Calculated properties

[DD-PBE0 on HSE06 geometries] monoclinic zirconium oxide, complex formed by a substitutional lanthanum impurity at the zirconium site and a substitutional chlorine impurity at the oxygen site, charge +1, spin 1/2, on the O site with 3 Zr at a mean 2.09 Å, about C1 symmetry, nucleus: Cl with 2 O at 2.35 to 2.68 Å, 3 Zr at 2.49 to 2.97 Å and 1 La at 2.84 Å, part of the defect, 2.35 Å from the atom with the most spin (remark: this charge is never the stable one; the sign means little, as η is near 1): ³⁵Cl nuclear quadrupole coupling constant e²qQ/h = -21.0 MHz